optB88-vdW//rev-vdW-DF2 predicts that MoBr4* → MoBr3* + Br* on Mo(110) precovered with 10.7 NH/nm² (slab cell with a surface area of 1.12 nm²) (remark: the same calculation in rev-vdW-DF2 missed its lab check on clean surfaces' barriers) has a transition-state energy referenced to the vapour-phase reactant of -3.08 eV.